DFT results

A neutral Cd monovacancy (site 3 of 3) in ordered Cd<sub>0.75</sub>Hg<sub>0.25</sub>Te (P3m1) (cell size N<sub>atoms</sub> = 32) was studied in r2SCAN meta-GGA (remark: doubtful: the moment doesn't fit the electron count, so bands are partly filled on this k-mesh), where its total spin moment per cell equals 0.563 μ_B and its largest on-site spin moment equals 0.095 μ_B.
A Ge substitutional on Ga (14-fold site) in Ru<sub>3</sub>PtGa<sub>4</sub> (R-3m) (1/16 substitution) was studied in r2SCAN meta-GGA, where its a-axis length equals 4.256 Å, its lattice parameter c equals 20.95 Å, its avg. dopant–NN distance (14 neighbors) equals 2.774 Å and its relative change in volume per atom equals 0.084 %.
Within HSE06 hybrid DFT, Ca<sub>3</sub>SnSe<sub>4</sub> (P4/mmm) is found to have an E<sub>form</sub> of -1.7 eV per atom.
A neutral Al-on-Ga antisite (site 3 of 3) in Sc<sub>2</sub>Ga<sub>8</sub>Al (P4/mmm) (cell size N<sub>atoms</sub> = 44) was studied in HSE06 hybrid DFT, where its electronic density of states near the Fermi level (within about 0.4 eV) equals 0.299 states/eV per atom.